polar orthorhombic (Pca21) HfO2 with Si on 6.25% of the cation sites, (111) film at +2% biaxial strain, one quasi-random Hf30Si2O64 cell by r²SCAN+rVV10 (remark: the polar phase is strongly distorted) → mean Born dynamical charge of Si 4.33 e, mean Born dynamical charge of Hf 5.19 e, mean Born dynamical charge of O -2.57 e
Si-doped monoclinic Hf0.5Zr0.5O2 (P21/c) with 6.25% of cation sites substituted, stress-free, one quasi-random Hf15Zr15Si2O64 cell by r²SCAN+rVV10 → mean Born dynamical charge of Si 4.08 e, mean Born dynamical charge of Hf 5.14 e, mean Born dynamical charge of Zr 5.23 e, mean Born dynamical charge of O -2.56 e
tetragonal (P42/nmc) HfO2 with Si on 6.25% of the cation sites and uncompensated vacancies on 1.56% of the O sites, stress-free, one quasi-random Hf30Si2O63 cell by r²SCAN+rVV10 (remark: the tetragonal cell is distorted, and is tetragonal only on average) → mean Born dynamical charge of Si 3.87 e, mean Born dynamical charge of Hf 5.16 e, mean Born dynamical charge of O -2.58 e
tetragonal polymorph of HfO2 (P42/nmc) with silicon replacing 12.5% of the host cations, stress-free, one quasi-random Hf28Si4O64 cell by r²SCAN+rVV10 (remark: the tetragonal cell is distorted, and is tetragonal only on average; the cell is held, and may deform if free) → mean Born dynamical charge of Si 3.95 e, mean Born dynamical charge of Hf 5.15 e, mean Born dynamical charge of O -2.50 e